Computed values

2H-barium nickel trioxide, Sc_Ni center, 1 in 6 | GGA-PBEsol (remark: doubtful: the moment doesn't fit the electron count, so bands are partly filled on this k-mesh) | calculated widest gap near the Fermi level 1.226 eV | calculated gap between filled and empty levels 0.000 eV
Na12P4SbSe15 (R3m) | HSE12s | calculated widest gap near the Fermi level 0.947 eV | calculated gap between filled and empty levels 0.000 eV | largest spin moment on one atom 0.301 μB
TiPtO4 (I41md), P substituting for O (next to 2 Pt and 1 Ti), 1 in 24 | optB86b-vdW | calculated widest gap near the Fermi level 0.456 eV | calculated gap between filled and empty levels 0.000 eV
Sn2CdMg3O8 (Imm2), Cl_O center (next to 1 Cd, 2 Mg and 1 Sn), 1 in 16 | HSE | calculated widest gap near the Fermi level 2.903 eV | calculated gap between filled and empty levels 0.000 eV
α-NiK3O2, Ag_Ni center, 1 in 4 | r2SCANh (remark: doubtful: the run may have ended in a false, metastable or unconverged electronic or spin state) | calculated widest gap near the Fermi level 2.191 eV | calculated gap between filled and empty levels 2.191 eV | net spin moment of the cell 1 μB | largest spin moment on one atom 0.921 μB
chalcopyrite copper gallium ditelluride | DSH | calculated widest gap near the Fermi level 1.601 eV | calculated gap between filled and empty levels 1.601 eV [experiment: band gap 1.23 eV (chalcopyrite)]
In7P3As3Sb (Imm2) | HSE | calculated widest gap near the Fermi level 0.475 eV | calculated gap between filled and empty levels 0.475 eV
Ge5Si (P31m), As_Si center, 8.33% As | HSE | calculated widest gap near the Fermi level 0.364 eV | calculated gap between filled and empty levels 0.000 eV
epsilon-iron monosilicide (P213) | r2SCANh | calculated widest gap near the Fermi level 1.155 eV | calculated gap between filled and empty levels 1.155 eV [experiment: band gap 0.06 eV (cubic, approximate, below 100 K; gap closes at higher temperature)]
AlGaInAs3 (C2), Ga_As (q = 0) center (next to 2 Al, 1 Ga and 1 In), 36-atom cell | HSE (remark: doubtful: the moment doesn't fit the electron count, so bands are partly filled on this k-mesh) | calculated widest gap near the Fermi level 0.373 eV | calculated gap between filled and empty levels 0.000 eV | net spin moment of the cell 1 μB | largest spin moment on one atom 0.141 μB
silver aluminum disulfide (Pna21) | HSE | calculated widest gap near the Fermi level 3.315 eV | calculated gap between filled and empty levels 3.315 eV [experiment: AgAlS2 (chalcopyrite, I-42d): band gap 3.13 eV]
α-cadmium diphosphide, Mg_Cd center, 1 in 8 | r2SCAN+rVV10 | calculated widest gap near the Fermi level 1.548 eV | calculated gap between filled and empty levels 1.548 eV [experiment: undoped CdP2 (phase not stated): band gap 1.93 eV (approximate)]
Sn3TiS7Se (R3m), As_S center (site 3 of 3), 1 in 14 | r²SCAN | calculated widest gap near the Fermi level 0.613 eV | calculated gap between filled and empty levels 0.000 eV
ordered ZnSe0.5Te0.5 (P3m1), Te_Zn (q = 0) center (next to 3 Se and 1 Te), 36-atom cell | DFT-LDA (remark: doubtful) | calculated widest gap near the Fermi level 0.284 eV [experiment: undoped ZnSe0.5Te0.5 (alloy, F-43m): band gap 2.3 eV]
K8BC7 (P2), far pair | HSE | calculated widest gap near the Fermi level 1.796 eV | calculated gap between filled and empty levels 1.796 eV | net spin moment of the cell 2 μB | largest spin moment on one atom 0.173 μB | interaction energy of the pair (negative for attraction) 0.008 eV
La3MnGaSe7 (P63), neutral He interstitial, 24-atom cell | HSE (remark: not the ground state) | calculated widest gap near the Fermi level 2.318 eV | calculated gap between filled and empty levels 2.318 eV | net spin moment of the cell 10 μB | largest spin moment on one atom 4.521 μB